Calculated properties

Compound & Space group & Case & measured & Theory & Remark & Result \\
\hline
α-B & R-3m, rhombohedral & - & B (phase not stated): band gap 1.55 eV (298 K) & PBE0 & - & theoretical widest gap in the density of states around E$_{F}$ 2.770 eV; theoretical ε(lowest unoccupied) − ε(highest occupied) 2.770 eV \\
orthorhombic Li$_{2}$SiO$_{3}$ & Cmc2$_{1}$, orthorhombic & (110) face, 4.7 Å thin film & - & HSE06@PBE & - & electron affinity (EA) 1.47 eV \\
orthorhombic WSi$_{3}$O$_{8}$ & Immm, orthorhombic & - & - & SOGGA & - & heat of formation -2.38 eV atom⁻¹ \\
tetragonal La$_{2}$ScZn & P4mm, tetragonal & (110) face, 7.5 Å thin film & - & GGA-PBEsol & - & density of states within about 0.2 eV of the Fermi energy 1.147 states/eV per atom \\
CoPdSb2 & P-3m1 & (10-10) surface, 13.7 Å film & - & GGA-PBEsol & - & electron work function 4.67 eV \\
NaMnBi & P4/nmm & neutral Bi vacancy, 24-atom cell, from the pure elements & - & mBEEF & doubtful: it includes the strain energy of another functional's geometry & formation energy 2.54 eV \\
WO2 & Fm-3m & (111) surface, 14.1 Å film & - & HSE & doubtful: it includes the strain energy of another functional's geometry & γ$_{surf}$ 0.88 J/m2 \\
SrIrNiSb2 & P4/nmm & - & - & PBEsol+DMFT & - & long-time d-shell moment in the paramagnet (maximum over sites) 0.085 μB; highest instantaneous on-site magnetic moment of the d electrons 0.952 μB; quasiparticle mass renormalisation 1.194 \\